First-principles data

At the vdW-DF3-opt2 level, CaSnS2 (#129) shows a volume of 24 Å^3/atom.
At the anisotropic Eliashberg theory in PBEsol level, Ba4PtGa2 (#164) shows an anisotropic Eliashberg T_c of 0.0 K.
According to r²SCAN with the coupling to phonons, ScMoC2 (#194) has a γ (r2SCAN) of 26.97 mJ/(mol K²).
According to r²SCAN+D4, ordered Ga0.5Al0.5Te (#160) has a density of 4.71 g/cm3 and an E_hull (compound itself excluded from the hull) of 2 meV/atom.